With rev-vdW-DF2, we obtain for an ordered monolayer of the phosphonic acid C11H25O3P (R-PO(OH)2 → RPO3H* + ½ H2, R = undecyl) on clean Cu(100) (4.51 molecules per nm², 2 per cell) (remark: this kind of calculation missed its lab check) a monolayer thickness (from the uncoated surface's top atom to the molecules', not counting H) of 14.2 Å.